Simulation summary

According to DFT-HSE06, Ca_Hf-v_O in m-hafnia (charge +1, spin 1/2, on the O site with 3 Hf at a mean 2.08 Å, about C1 symmetry, nucleus: Hf with 7 O at 2.04 to 2.23 Å, 2.23 Å from the atom with the most spin) (remark: this charge is never the stable one; the isotropic part lacks core polarization) has a hafnium-177 hyperfine interaction tensor eigenvalue closest to zero of -16.4 MHz, a ¹⁷⁷Hf principal hyperfine coupling constant (middle by magnitude) of -17.1 MHz and a hafnium-177 hyperfine interaction tensor eigenvalue farthest from zero of -18.6 MHz.